When rhombohedral Cd2PF (R-3m, no. 166) (pressure: 10 GPa) is calculated with PBEsol (remark: doubtful), the density of states within about 0.2 eV of the Fermi level is 0.031 states/eV per atom. When orthorhombic ZrPdSi2 (Pmc2_1, no. 26) is calculated with PBEsol, the density of states within about 0.2 eV of the Fermi level is 0.506 states/eV per atom.